{"compound": "3C-SiC", "space_group": "F-43m", "system": "Ni_Si", "method": "r2SCAN meta-GGA", "nearest-neighbour Ni–C distance, charge state +1 [Å]": 1.92, "distance of the Ni atom from the lattice site, charge +1 [Å]": 0.03, "nearest-neighbour Ni–C distance, charge state 0 [Å]": 1.95, "distance of the Ni atom from the lattice site, charge 0 [Å]": 0.01, "nearest-neighbour Ni–C distance, charge state -1 [Å]": 1.98, "distance of the Ni atom from the lattice site, charge -1 [Å]": 0.00}
{"compound": "C", "space_group": "Fd-3m", "system": "Ni on C's site", "method": "DD-RSH-CAM", "nearest-neighbour Ni–C distance, charge state +2 [Å]": 1.76, "distance of the Ni atom from the lattice site, charge +2 [Å]": 0.03, "nearest-neighbour Ni–C distance, charge state +1 [Å]": 1.75, "distance of the Ni atom from the lattice site, charge +1 [Å]": 0.08, "nearest-neighbour Ni–C distance, charge state 0 [Å]": 1.76, "distance of the Ni atom from the lattice site, charge 0 [Å]": 0.04}